Simulation summary

DFT-r2SCAN run on Re in P63/mmc, free-standing 0.72 nm thick (10-10) film, 6 atomic layers, Re termination top and bottom, bulk-truncated d12 = 0.80 Å finished: relaxed interlayer distance between layers 1 and 2 from the top = 0.679 angstrom, relaxed interlayer distance between layers 2 and 3 from the top = 1.588 angstrom, relaxed interlayer distance between layers 3 and 4 from the top = 0.799 angstrom
DFT-r2SCAN run on Ag in Fm-3m, free-standing 1.19 nm thick (111) film, 5 atomic planes, ordered array of 6.9 F adatoms per nm² on the upper surface finished: relaxed interlayer distance between layers 1 and 2 from the top = 2.329 angstrom, relaxed interlayer distance between layers 2 and 3 from the top = 2.374 angstrom, relaxed interlayer distance between layers 3 and 4 from the top = 2.368 angstrom
DFT-r2SCAN run on ZrSi2 in Cmcm, free-standing 0.55 nm thick (001) film, thickness of 3 atomic planes finished: relaxed interlayer distance between layers 1 and 2 from the top = 1.807 angstrom, relaxed interlayer distance between layers 2 and 3 from the top = 1.807 angstrom
DFT-r2SCAN run on HfSi2 in Cmcm, free-standing 0.73 nm thick (001) film, 4 atomic layers finished: relaxed interlayer distance between layers 1 and 2 from the top = 1.761 angstrom, relaxed interlayer distance between layers 2 and 3 from the top = 1.899 angstrom, relaxed interlayer distance between layers 3 and 4 from the top = 1.761 angstrom
DFT-r2SCAN run on Pt2Si in I4/mmm, free-standing 0.41 nm thick (112) film, thickness of 2 atomic planes finished: relaxed interlayer distance between layers 1 and 2 from the top = 1.953 angstrom
DFT-r2SCAN run on RuSi in Pm-3m, free-standing 1.86 nm thick (110) film, thickness of 9 atomic planes finished: relaxed interlayer distance between layers 1 and 2 from the top = 2.049 angstrom, relaxed interlayer distance between layers 2 and 3 from the top = 2.062 angstrom, relaxed interlayer distance between layers 3 and 4 from the top = 2.056 angstrom
DFT-r2SCAN run on AuAl2 in Fm-3m, free-standing 1.7 nm thick (100) film, 11 atomic layers, both faces Al-terminated finished: relaxed interlayer distance between layers 1 and 2 from the top = 1.474 angstrom, relaxed interlayer distance between layers 2 and 3 from the top = 1.505 angstrom, relaxed interlayer distance between layers 3 and 4 from the top = 1.504 angstrom
DFT-r2SCAN run on Al2Cu in I4/mcm, free-standing 0.75 nm thick (101) film, 12-atomic-layer slab, Al-terminated on both sides, unrelaxed spacing of 0.34 Å to the subsurface Cu layer, ordered F adlayer of 4.3 atoms/nm² on the top surface finished: relaxed interlayer distance between layers 1 and 2 from the top = 0.256 angstrom, relaxed interlayer distance between layers 2 and 3 from the top = 0.423 angstrom, relaxed interlayer distance between layers 3 and 4 from the top = 1.101 angstrom